- Si(100)-(2×1), with one H on each dimer atom, surface Si atom (bonded to H and 2 Si, and to O of the adsorbate; 0.1 Å above the adsorbate-free surface's top heavy atom) beside reacted EtCOOH (inserted into a surface Si-Si bond), coverage 0.85 per nm²: HSE06 ΔSCF on r²SCAN+rVV10 geometries (remark: other products may be lower) Si 2p3/2 binding energy (referenced to the vacuum level of the adsorbate-free surface, calibrated to one measured line) 105.04 eV, ΔBE(Si 2p3/2) vs. the substrate peak 1.13 eV